Compound	Symmetry	System	Method	Remark	Result
V11Ru	C2/m	Fe substituting for V (site 3 of 5), 1 in 22	PBEsol	-	lattice parameter along the a axis 7.218 Å; unit cell dimension b 12.44 Å; c lattice constant 4.171 Å; average distance from the dopant site to its 8 nearest neighbors 2.527 Å; relative variation of the volume per atom -1.210 %
Pd2CuAs	Fm-3m	-	HSE06	-	density of electronic states g(E) within roughly 0.4 eV on either side of the Fermi level 0.320 states/eV per atom
TaCuGe	Pnma, No. 62	neutral V(Ta) center, 24-atom cell	BEEF-vdW	-	density of electronic states g(E) within roughly 0.4 eV on either side of the Fermi level 0.360 states/eV per atom
MnCo10Ni	Pmm2	-	PBEsol	doubtful	density of electronic states g(E) within roughly 0.4 eV on either side of the Fermi level 1.137 states/eV per atom; spin polarization near the Fermi level -22.95 %; maximum local spin moment 1.661 μ_B
Rb₂CaCl₂I₂	I4/mmm, No. 139	neutral Rbᵢ center, 35-atom cell, from the pure elements	HSE06	doubtful: it includes the strain energy of another functional's geometry	energy of formation 1.9 eV
ZrTiAs2	P-3m1	(11-20) surface, 7.4 Å film	LDA	doubtful: it includes the strain energy of another functional's geometry	surface energy γ 1.7 J/m²
Sr₂SnSb₂	P4/mbm, No. 127	-	HSE06	doubtful: it includes the strain energy of another functional's geometry	formation energy per atom -0.8 eV atom⁻¹
UPb₂(100) slab	Cmmm, No. 65	6.7 Å film	r2SCAN	doubtful: it includes the strain energy of another functional's geometry	surface energy γ 1.0 J/m²
PbCd₅Se₆	R3, No. 146	-	LDA	-	computed width of the largest electronic gap close to EF 0.361 eV; computed energy of the lowest unoccupied state relative to the highest occupied state 0.361 eV
Ti₅TaCo₄(110) slab	P4/mmm, No. 123	8.3 Å film	r2SCAN	doubtful	average distance from each atom to its closest neighbor 2.508 Å; z_max − z_min of the slab's atomic positions 6.464 Å; closest atom–atom distance 2.386 Å
K₃Na₂I₅(010) slab	Immm, No. 71	10.3 Å film	LDA	-	EA 2.4 eV
ZrSe	P4/nmm, No. 129	-	LDA	-	density of electronic states g(E) within roughly 0.4 eV on either side of the Fermi level 0.634 states/eV per atom